DFT results

murashkoite (iron(III) phosphide) by DFT-LDA (remark: doubtful: the average over energy may be far from the value at the Fermi level itself, and can even change the other way) -> density of states N(E) averaged over approximately E_F ± 0.4 eV 0.483 states/eV per atom